Simulation summary

Sc-Mn-Pd compound Sc5MnPd4 (P4/mmm, tetragonal), spins alternating (100) planes / MS0 / magnetization M: 0.00 Bohr magnetons per atom
silver silicide (Ag6Si) (P4/mmm, tetragonal) / DFT (r2SCAN) / mean atomic volume: 17.7 Å^3/atom
rubidium indium sulfide (RbInS2) (R-3m, rhombohedral) / DFT (r2SCAN) / harmonic average of the effective mass of holes over crystal directions: 0.715 m0 / Voigt–Reuss–Hill shear modulus: 24.21 GPa / isotropic Young's modulus in the Voigt–Reuss–Hill (VRH) scheme: 62.26 GPa / elastic stiffness coefficient c11: 80.85 GPa / elastic stiffness coefficient c12: 38.33 GPa
barium gold silicide (BaAu3Si) (P4/nmm, tetragonal) / DFT (PBEsol) (remark: without LO-TO splitting) / maximum zone-center phonon frequency (no LO-TO splitting): 316 cm⁻¹
Ni4S (I-42m), on the lattice of Pd4S / hybrid DFT (HSE06) / maximum spin magnetic moment on a single atom: 0.692 μB
mercury strontium arsenide (Hg4SrAs2) (R-3m, rhombohedral) / DFT (PBEsol) / heat of formation: -0.22 eV/atom
Sn2Zr3S3Se7 (P3m1, trigonal) / r2SCAN+rVV10 / mean atomic volume: 25.2 Å^3/atom
Na3Ag3Zn2NiO6 (P31m) / vdW-DF2 / magnetization M: 0.19 Bohr magnetons per atom
indium aluminum nitride (InAlN2) (Pca21, orthorhombic), on the lattice of GaAlN2 / DFT (r2SCAN) / calculated E_gap: 2.72 eV; vs lab value: Al0.5In0.5N (alloy, wurtzite, P63mc): optical gap 2.56 eV (film, sputtered on sapphire, degenerate n-type 10^20-10^21 cm-3, Burstein-Moss shifted)
CO2-I, at 8 GPa / r2SCAN-L / harmonic average of the effective mass of holes over crystal directions: 3.129 m0
CsGeN (P4/nmm, tetragonal) / r2SCAN+SOC (remark: doubtful: the cells may differ in a second way, such as a distortion that only some of them made, so their differences needn't come from the stated change) / electron band mass: 1.55 m0
Zn2Co2CuO5 (Amm2) / DFT (PBEsol) / N(E) within ~0.2 eV of E_F: 0.627 states/eV per atom / spin polarization P close to the Fermi level: -62.77 % / maximum spin magnetic moment on a single atom: 1.603 μB
tungsten titanium oxide (WTi3O8) (Immm, orthorhombic), +2.4% biaxial strain in the (001) plane / OFR2 / magnetization M: 0.16 Bohr magnetons per atom
copper cadmium tin oxide (Cu3CdSn2O6) (P4mm, tetragonal) / r2SCAN+rVV10 / crystal density: 6.929 g/cm^3 / ⟨d_NN⟩: 2.053 angstrom / unit cell dimension a: 3.894 angstrom / c: 10.06 angstrom / avg. NN distance at the Cu site (4 neighbors): 1.967 angstrom
anti-CdI2-type Ta2C / AM05 / N(E) within ~0.2 eV of E_F: 0.235 states/eV per atom / ⟨v_F⟩: 4.473 10⁵ m/s / Voigt–Reuss–Hill shear modulus: 152.1 GPa / isotropic Young's modulus in the Voigt–Reuss–Hill (VRH) scheme: 386.1 GPa / elastic stiffness coefficient c11: 508.8 GPa / elastic stiffness coefficient c12: 173.8 GPa
Ga2B3N4As (Imm2, orthorhombic) / rev-vdW-DF2 / mean atomic volume: 10.4 Å^3/atom
Hf2WSi2C5 (R3m, rhombohedral) / PET-OMAD-S (machine-learned potential) (remark: without LO-TO splitting) / maximum zone-center phonon frequency (no LO-TO splitting): 818 cm⁻¹
BaCrS2 (P4/nmm), +1.5% biaxial strain in the (001) plane / DFT (PBEsol) / unit cell dimension a: 4.602 angstrom / c: 8.890 angstrom / crystal density: 4.471 g/cm^3 / ⟨d_NN⟩: 2.542 angstrom / shortest Cr–neighbor distance in the first coordination shell: 2.345 angstrom / largest Cr–ligand distance in the first coordination shell: 2.422 angstrom
Ca-Pd-Ag compound Ca2Pd2Ag (C2/c, monoclinic) / DFT (PBEsol) / avg. NN distance at the Ca site (15 neighbors): 3.308 angstrom
Ga2S3 (I41md), +1% uniaxial strain along [001] / PBEsol+D3 / electron band mass: 0.29 m0
ZrSnS2Se2 (C2/m, monoclinic) / r2SCAN+D3(BJ) / mean atomic volume: 24.8 Å^3/atom
B5NAs2Sb2 (R3m, rhombohedral) / DFT (r2SCAN) / mean atomic volume: 14.1 Å^3/atom
YPd4Cu2Si (R-3m), +1.5% biaxial strain in the (0001) plane / DFT (r2SCAN) / unit cell dimension a: 4.443 angstrom / c: 21.65 angstrom / crystal density: 9.014 g/cm^3 / ⟨d_NN⟩: 2.534 angstrom / shortest Si–neighbor distance in the first coordination shell: 2.310 angstrom / largest Si–ligand distance in the first coordination shell: 2.657 angstrom
C22H2F10O2Se3 (P-1, triclinic) / HSE06+D3(BJ) (remark: doubtful: the cell isn't fully relaxed) / heat of formation: -0.41 eV/atom